With DFT (PBEsol), we obtain for Ag at the hcp Ru Σ13 (31-40)[0001] symmetric tilt boundary (1 solute atom per 0.83 nm²) (remark: only its sign in r2SCAN was checked against measurements) a change in ideal work of separation per segregant atom, Rice-Wang thermodynamic model, segregant remaining at its as-fractured site (negative if embrittling) of -0.89 eV.
Calculations on Ta at the coincidence interface of Cu(111) with two sheets of graphene (one solute atom in 0.66 nm², cells matched 12:13 at the surfaces, in-plane twist 16.1°, graphene strains -1.5% and -1.5%) with r²SCAN+rVV10 (remark: the same calculation in r2SCAN missed its lab check; an idealized interface, with no sites tried inside the graphene) yield a change in Griffith work of interfacial separation per solute atom (Rice-Wang, negative if embrittling), solute on the copper fracture surface of -0.01 eV and a change in work of separation per unit area (solute on the Cu fracture surface) of 0.00 J/m^2.
With RPBE, we obtain for Cu substituting for Si at the (114)[1-10] symmetric tilt grain boundary in C11b MoSi2 (one solute atom per 0.81 nm²) (remark: not checked against measurements; the fracture surfaces are metastable) a Rice-Wang change in work of separation per solute atom, solute at its most stable site on either fracture surface (negative if embrittling) of 0.45 eV.
With RPBE, we obtain for As_Si at the coincidence-site-lattice interface between Si-terminated NiSi2(111) and O-terminated α-quartz SiO2(0001) (1 solute per 0.88 nm², 7:4 surface unit cell match, twist angle 19.1°, SiO2 strain 2.4% and 2.4%) (remark: the same calculation in r2SCAN missed its lab check; an idealized interface, with no sites tried inside the SiO2; the partner has distorted; the conductor would break within itself first; the bare oxygen-rich face may have a lower form) a Rice-Wang strengthening energy per solute atom (positive = strengthening, negative = embrittling), solute remaining on the NiSi2 surface of -0.72 eV.
Calculations on interstitial fluorine at the coincidence interface of NiAl(110) and wurtzite AlN(000-1) with N termination (1 solute per 0.93 nm², 8:11 surface unit cell match, twist angle 12.4°, AlN strain 3.7% and -2.7%) with DFT (PBEsol) (remark: the same calculation in r2SCAN missed its lab check; an idealized interface, with no sites tried inside the AlN; a lower, rearranged form on a fracture surface isn't counted; the conductor would break within itself first; includes a transfer of charge that parted faces wouldn't have) yield a Rice-Wang strengthening energy per solute atom (positive = strengthening, negative = embrittling), solute remaining on the AlN surface of 1.21 eV.
Calculations on Zn at the Rh/TaN coincidence phase boundary, (111) plane of Rh against the Ta-terminated (0001) plane of WC-type TaN (1 solute per 1.00 nm², 16:13 surface unit cell match, twist angle 13.9°, TaN strain 1.5% and 1.5%) with r2SCAN meta-GGA (remark: this method missed its lab check; an idealized interface, with no sites tried inside the TaN; the host has moments that may be an artifact; the conductor would break within itself first) yield a change in Griffith work of interfacial separation per solute atom (Rice-Wang, negative if embrittling), solute on the rhodium fracture surface of -0.46 eV and a change in work of separation per unit area (solute on the Rh fracture surface) of -0.07 J/m^2.
Calculations on Mo at the Cu/TaN coincidence phase boundary, (111) plane of Cu against the Ta-terminated (0001) plane of WC-type TaN (1 solute per 0.66 nm², 4:3 surface unit cell match, twist angle 30°, TaN strain -0.6% and -0.6%) with RPBE (remark: the same calculation in r2SCAN missed its lab check; an idealized interface, with no sites tried inside the TaN; the conductor would break within itself first) yield a change in Griffith work of interfacial separation per solute atom (Rice-Wang, negative if embrittling), solute on the copper fracture surface of 1.10 eV.
With r²SCAN+rVV10, we obtain for Si at the coincidence interface of Ru(0001) with two sheets of graphene (one solute atom in 0.82 nm², cells matched 13:16 at the surfaces, in-plane twist 13.9°, graphene strains -1% and -1%) (remark: the same calculation in r2SCAN missed its lab check; an idealized interface, with no sites tried inside the graphene) a Rice–Wang ΔW_sep per solute atom (solute on the graphene fracture surface, < 0 if embrittling) of 5.84 eV and a solute-induced change in the work of separation per unit area (solute on the graphene fracture surface) of 1.14 J/m^2.
With r2SCAN meta-GGA, we obtain for W-doped Σ9 (114)[1-10] symmetric tilt grain boundary of fcc Ir (1 solute atom per 1.25 nm²) (remark: only its sign was checked against measurements; the parted cell's thin grains changed as it relaxed) a Rice-Wang change in work of separation per solute atom, solute at its most stable site on either fracture surface (negative if embrittling) of -0.07 eV and a change in work of separation per area, solute in the most favourable surface site on either side of the fracture of -0.01 J/m^2.
Calculations on Br at the coincidence interface of Cu(111) with bcc Ta(110) (interfacial solute density of one atom per 0.78 nm², 14:10 surface cells in coincidence at 10.2°, tantalum layer strained by 3.1% and -2.7%) with DFT (PBEsol) (remark: the same calculation in r2SCAN missed its lab check; an idealized interface, with no sites tried inside the Ta; the conductor would break within itself first) yield a change in Griffith work of interfacial separation per solute atom (Rice-Wang, negative if embrittling), solute on the copper fracture surface of -3.09 eV.
Calculations on carbon at the Σ5 (001) twist grain boundary in body-centered cubic tungsten (1 solute atom per 1.00 nm²) with RPBE (remark: only its sign in r2SCAN was checked against measurements) yield a Rice-Wang change in work of separation per solute atom, solute at its most stable site on either fracture surface (negative if embrittling) of -0.06 eV.
With RPBE, we obtain for interstitial F at the metastable form of the coincidence interface of Si-terminated NiSi2(111) with N-terminated TiN(111) (1 solute per 0.88 nm², 7:12 surface unit cell match, twist angle 10.9°, TiN strain -2.8% and -2.8%) (remark: the same calculation in r2SCAN missed its lab check; an idealized interface, with no sites tried inside the TiN; the clean interface may be only metastable; the fracture surfaces are metastable; the conductor would break within itself first) a Rice-Wang strengthening energy per solute atom (positive = strengthening, negative = embrittling), solute remaining on the NiSi2 surface of -2.25 eV.
With r2SCAN meta-GGA, we obtain for interfacial Ir in the Cu(111)/N-TiN(111) coincidence interface (N-terminated TiN) (1 solute per 0.66 nm², 4:3 surface unit cell match, twist angle 30°, TiN strain -2.4% and -2.4%) (remark: this method missed its lab check; an idealized interface, with no sites tried inside the TiN) a change in Griffith work of interfacial separation per solute atom (Rice-Wang, negative if embrittling), solute on the copper fracture surface of 0.14 eV and a change in work of separation per unit area (solute on the Cu fracture surface) of 0.03 J/m^2.
Calculations on substitutional Cu on the Ru site at the RuAl(110)/Ti(0001) coincidence interface (interfacial solute density of one atom per 1.26 nm², 10:18 surface cells in coincidence at 5.3°, titanium layer strained by -2.2% and -4.2%) with DFT (PBEsol) (remark: the same calculation in r2SCAN missed its lab check; an idealized interface, with no sites tried inside the Ti; the conductor would break within itself first) yield a Rice-Wang strengthening energy per solute atom (positive = strengthening, negative = embrittling), solute remaining on the RuAl surface of -0.68 eV.
Calculations on Si-site W at the Σ11 symmetric tilt grain boundary with (113) boundary plane and [1-10] tilt axis in fluorite NiSi2 (1 solute atom per 0.72 nm²) with RPBE (remark: not checked against measurements; the cut leaves faces that lie above the crystal's plain ones) yield a change in ideal work of separation per segregant atom, Rice-Wang thermodynamic model, segregant remaining at its as-fractured site (negative if embrittling) of 2.13 eV.
Calculations on Re in fcc Cu at the Σ = 11 symmetric tilt boundary, GB plane (113), rotation axis [1-10] (1 solute atom per 0.85 nm²) with DFT (PBEsol) (remark: only its sign in r2SCAN was checked against measurements) yield a Rice-Wang change in work of separation per solute atom, solute at its most stable site on either fracture surface (negative if embrittling) of -0.03 eV.
Calculations on sulfur at the Σ5 (210)[001] symmetric tilt grain boundary in fcc gold (1 solute atom per 0.76 nm²) with r2SCAN meta-GGA (remark: only its sign was checked against measurements) yield a change in ideal work of separation per segregant atom, Rice-Wang thermodynamic model, segregant remaining at its as-fractured site (negative if embrittling) of -1.01 eV and a change in ideal work of separation per area, solute remaining where cleavage leaves it of -0.21 J/m^2.
With r²SCAN+rVV10, we obtain for Ti at the coherent interface of Cu(111) with two sheets of h-BN (one solute atom per 0.66 nm², matched at 1:1 surface cells, rotated by 0°, BN strained by 0.7% and 0.7%) (remark: the same calculation in r2SCAN missed its lab check; an idealized interface, with no sites tried inside the BN; includes a transfer of charge that parted faces wouldn't have) a Rice-Wang strengthening energy per solute atom (positive = strengthening, negative = embrittling), solute remaining on the BN surface of 3.83 eV and a change in Griffith work of interfacial separation due to the solute, per unit area, solute on the BN free surface after cleavage of 0.93 J/m^2.
With r2SCAN meta-GGA, we obtain for W at the Ir(111)/α-Al2O3(0001) coincidence interface with Al-terminated α-Al2O3 (1 solute per 0.77 nm², 3:1 surface unit cell match, twist angle 30°, Al2O3 strain -1.1% and -1.1%) (remark: this method missed its lab check; an idealized interface, with no sites tried inside the Al2O3; the cell's two interfaces act on each other across the thin layer) a change in Griffith work of interfacial separation per solute atom (Rice-Wang, negative if embrittling), solute on the iridium fracture surface of 0.04 eV and a change in work of separation per unit area (solute on the Ir fracture surface) of 0.01 J/m^2.
Calculations on W substituting for Al at the coincidence interface of NiAl(110) with bcc Ta(110) (interfacial solute density of one atom per 0.70 nm², 2:3 surface cells in coincidence at 0°, tantalum layer strained by 0.1% and 0.1%) with r2SCAN meta-GGA (remark: this method missed its lab check; an idealized interface, with no sites tried inside the Ta; the conductor would break within itself first) yield a change in Griffith work of interfacial separation per solute atom (Rice-Wang, negative if embrittling), solute on the tantalum fracture surface of 2.55 eV and a change in work of separation per unit area (solute on the Ta fracture surface) of 0.59 J/m^2.
Calculations on interstitial C at the coincidence interface of IrAl(110) with O-terminated α-quartz SiO2(0001) (one solute atom per 1.27 nm², matched at 10:6 surface cells, rotated by 0°, SiO2 strained by 1.4% and -0.6%) with DFT (PBEsol) (remark: the same calculation in r2SCAN missed its lab check; an idealized interface, with no sites tried inside the SiO2; the partner has distorted; the conductor would break within itself first; the fracture surfaces are metastable; the bare oxygen-rich face may have a lower form) yield a Rice-Wang strengthening energy per solute atom (positive = strengthening, negative = embrittling), solute remaining on the IrAl surface of 0.88 eV.
Calculations on Si-site Mn at the commensurate B20 CoSi(001)/TiN(111) heterointerface, Ti-terminated on the TiN side (1 solute per 1.15 nm², 6:15 surface unit cell match, twist angle 0°, TiN strain 1.5% and -2.4%) with r2SCAN meta-GGA (remark: this method missed its lab check; an idealized interface, with no sites tried inside the TiN; r2SCAN probably overstates its magnetism; the host has moments that may be an artifact; the interface was relaxed in a higher electronic state; the conductor would break within itself first) yield a Rice-Wang strengthening energy per solute atom (positive = strengthening, negative = embrittling), solute remaining on the TiN surface of 2.39 eV and a change in Griffith work of interfacial separation due to the solute, per unit area, solute on the TiN free surface after cleavage of 0.33 J/m^2.
Calculations on Cu substituting for Si at the coincidence interface of Si-terminated CoSi2(111) with bcc Ta(110) (one solute atom per 1.22 nm², matched at 5:8 surface cells, rotated by 24.7°, Ta strained by 0.5% and -1.5%) with RPBE (remark: the same calculation in r2SCAN missed its lab check; an idealized interface, with no sites tried inside the Ta; the conductor would break within itself first) yield a Rice-Wang strengthening energy per solute atom (positive = strengthening, negative = embrittling), solute remaining on the CoSi2 surface of 0.34 eV.
Calculations on Sb substituting for Si at the coincidence interface of Si-terminated CoSi2(111) with Ti(0001) (one solute atom per 0.86 nm², matched at 7:12 surface cells, rotated by 10.9°, Ti strained by -2.2% and -2.2%) with r2SCAN meta-GGA (remark: this method missed its lab check; an idealized interface, with no sites tried inside the Ti; the partner has distorted; the fracture surfaces are metastable; the host has moments that may be an artifact; the interface was relaxed in a higher electronic state; the conductor would break within itself first) yield a Rice-Wang strengthening energy per solute atom (positive = strengthening, negative = embrittling), solute remaining on the CoSi2 surface of -1.82 eV and a change in Griffith work of interfacial separation due to the solute, per unit area, solute on the CoSi2 free surface after cleavage of -0.34 J/m^2.
Calculations on interstitial F at the coincidence interface of tetragonal MoSi2(110) with TiN(001) (one solute atom per 1.06 nm², matched at 6:12 surface cells, rotated by 1.7°, TiN strained by 2.7% and -3.8%) with DFT (PBEsol) (remark: the same calculation in r2SCAN missed its lab check; an idealized interface, with no sites tried inside the TiN) yield a Rice-Wang strengthening energy per solute atom (positive = strengthening, negative = embrittling), solute remaining on the MoSi2 surface of -2.35 eV.
With DFT (PBEsol), we obtain for Al substituting for Co at the coincidence interface of Si-terminated CoSi2(111) with Si-terminated 3C-SiC(111) (one solute atom per 1.10 nm², matched at 9:13 surface cells, rotated by 13.9°, SiC strained by 1.5% and 1.5%) (remark: the same calculation in r2SCAN missed its lab check; an idealized interface, with no sites tried inside the SiC) a Rice-Wang strengthening energy per solute atom (positive = strengthening, negative = embrittling), solute remaining on the CoSi2 surface of -0.97 eV.
With DFT (PBEsol), we obtain for Y segregant at the O-terminated Cu(111)/SiO2(0001) coincidence interface (SiO2 as α-quartz) (1 solute per 0.66 nm², 4:1 surface unit cell match, twist angle 0°, SiO2 strain 2.8% and 2.8%) (remark: the same calculation in r2SCAN missed its lab check; an idealized interface, with no sites tried inside the SiO2; may depend strongly on the coverage; the conductor would break within itself first; the bare oxygen-rich face may have a lower form) a change in Griffith work of interfacial separation per solute atom (Rice-Wang, negative if embrittling), solute on the copper fracture surface of 3.11 eV.
With r2SCAN meta-GGA, we obtain for Si at the Mo/TaN coincidence phase boundary, (110) plane of Mo against the N-terminated (0001) plane of WC-type TaN (1 solute per 1.05 nm², 15:14 surface unit cell match, twist angle 0.4°, TaN strain 1.4% and -0.7%) (remark: this method missed its lab check; an idealized interface, with no sites tried inside the TaN; the fracture surfaces are metastable) a Rice-Wang strengthening energy per solute atom (positive = strengthening, negative = embrittling), solute remaining on the TaN surface of -0.95 eV and a change in Griffith work of interfacial separation due to the solute, per unit area, solute on the TaN free surface after cleavage of -0.14 J/m^2.
Calculations on interstitial boron at the commensurate interface between Ru(0001) and silicon-terminated CoSi2(111) (interfacial solute density of one atom per 0.86 nm², 7:13 surface cells in coincidence at 5.2°, ruthenium layer strained by 2% and 2%) with RPBE (remark: the same calculation in r2SCAN missed its lab check; an idealized interface, with no sites tried inside the Ru; it's nearly two separate defects in one place; on the faces it's nearly two separate defects; the conductor would break within itself first) yield a Rice-Wang strengthening energy per solute atom (positive = strengthening, negative = embrittling), solute remaining on the CoSi2 surface of 0.64 eV.
Calculations on chromium at the coincidence-lattice interface between Mo(110) and the Si-terminated (111) face of cubic 3C-SiC (1 solute per 0.84 nm², 6:5 surface unit cell match, twist angle 19.5°, SiC strain 2.3% and 0.2%) with r2SCAN meta-GGA (remark: this method missed its lab check; an idealized interface, with no sites tried inside the SiC; includes a transfer of charge that parted faces wouldn't have) yield a Rice-Wang strengthening energy per solute atom (positive = strengthening, negative = embrittling), solute remaining on the SiC surface of -0.20 eV and a change in Griffith work of interfacial separation due to the solute, per unit area, solute on the SiC free surface after cleavage of -0.04 J/m^2.
Calculations on Be at the coincidence interface of Cu(111) with Ru(0001) (one solute atom per 0.72 nm², matched at 13:12 surface cells, rotated by 16.1°, Ru strained by -2.7% and -2.7%) with r2SCAN meta-GGA (remark: this method missed its lab check; an idealized interface, with no sites tried inside the Ru; the conductor would break within itself first) yield a change in Griffith work of interfacial separation per solute atom (Rice-Wang, negative if embrittling), solute on the copper fracture surface of 0.29 eV and a change in work of separation per unit area (solute on the Cu fracture surface) of 0.06 J/m^2.
Calculations on Ge in fcc Rh at the Σ = 11 symmetric tilt boundary, GB plane (113), rotation axis [1-10] (1 solute atom per 0.84 nm²) with DFT (PBEsol) (remark: only its sign in r2SCAN was checked against measurements) yield a Rice-Wang change in work of separation per solute atom, solute at its most stable site on either fracture surface (negative if embrittling) of -1.11 eV.